Simulation summary

Formula & Symmetry & Method & Remark & Formation energy [eV per atom] \\
\hline
PbCd$_{2}$SSe$_{2}$ & Cm, monoclinic & SCAN & doubtful: it includes the strain energy of another functional's geometry & -0.59 \\
Ba$_{3}$Mn$_{2}$O$_{3}$S$_{4}$ & P6$_{3}$, hexagonal & DFT (PBEsol) & - & -1.83 \\
AgCo$_{8}$ & I4/mmm, tetragonal & SOGGA & - & 0.16 \\
CaScS2 & R-3m & RPA@r2SCAN & - & -2.24 \\
CdTeSe$_{2}$ & C2/m, monoclinic & optB88-vdW & - & -0.25 \\
ordered Ba$_{0.25}$Sr$_{0.75}$AuPb & C2/m, monoclinic & WC & doubtful: it includes the strain energy of another functional's geometry & -0.59 \\
ScAu$_{6}$Zn & P4/mmm, tetragonal & r2SCAN meta-GGA & - & -0.33 \\
BaFeCoP$_{2}$ & F222, orthorhombic & HSE06 hybrid DFT & doubtful: it includes the strain energy of another functional's geometry & -0.53 \\
Pt$_{4}$GeS$_{5}$ & R-3m, rhombohedral & r2SCAN meta-GGA & - & -0.07 \\
LaAgO$_{3}$ & Pm-3m, cubic & RPA@r2SCAN & - & -1.56 \\
ordered LuSe$_{0.8}$S$_{0.2}$ & I4/mmm, tetragonal & OFR2 & doubtful: it includes the strain energy of another functional's geometry & -1.74 \\
Sc$_{5}$GaAs$_{6}$ & P4/mmm, tetragonal & rev-vdW-DF2 & doubtful: it includes the strain energy of another functional's geometry & -1.17 \\
Pt10GaPb & Pmmm & DFT (PBEsol) & - & -0.14 \\
AgIn$_{3}$As$_{2}$S$_{2}$ & P-4m2, tetragonal & vdW-DF-C09 & - & -0.33 \\
B8N2AsP3Sb2 & C2 & SCAN & doubtful: it includes the strain energy of another functional's geometry & -0.10 \\
Nb3C4 & Immm & DFT (PBEsol) & - & 0.22 \\
RuTiTaO$_{6}$ & P4$_{2}$nm, tetragonal & SOGGA & - & -2.34 \\
Al$_{2}$Sn$_{2}$O$_{7}$ & C2/c, monoclinic & r2SCAN meta-GGA & - & -2.41 \\
Y$_{2}$MnNi$_{4}$As$_{3}$ & P-4m2, tetragonal & HSE06 hybrid DFT & doubtful: it includes the strain energy of another functional's geometry & -0.85 \\
ZrScGa$_{4}$ & P6/mmm, hexagonal & PET-OMAD-S (machine-learned potential) & - & -0.57 \\
SrPd2In & Pmmn & DFT (PBEsol) & - & -0.61 \\
V$_{2}$NbIr$_{3}$ & P4/mmm, tetragonal & vdW-DF-C09 & - & -0.53 \\
CaMnAu$_{2}$ & Fm-3m, cubic & TM & - & -0.21 \\
YGaCO & R-3m & DFT (PBEsol) & - & -1.42 \\